- L12 NbRh3: PBEsol formation energy from the elements -0.5 eV atom⁻¹
- NiB (space group No. 63): PBE0 formation energy from the elements -0.2 eV atom⁻¹ [measured: formation enthalpy = -46.4 kJ/mol, or -0.24 eV/atom (orthorhombic, 298 K)]